Calculated properties

formula	system	theory	remark	q$_{Bader}$ of the reacting O atom at the transition state [e]	q$_{Bader}$ of the reacting Mo atom at the transition state [e]	q$_{Bader}$ of the reacting C atom at the transition state [e]
amorphous SiO$_{2}$ surface with an OH density of 4.1 nm⁻²	reaction Mo(CO)6 → Mo(CO)5* + CO at a full inhibitor layer of bis(dimethylamino)dimethylsilane (bound by SiMe2(NMe2)2 + H* → SiC4H12N* + C2H7N; 2.1 per nm²), less one molecule per cell,, 1.45 nm² surface unit cell	r2SCAN+rVV10	one patch of a glass that a learned potential made; the reference layer relaxed to a lower form; the slab has a lower form	-1.68	1.43	1.18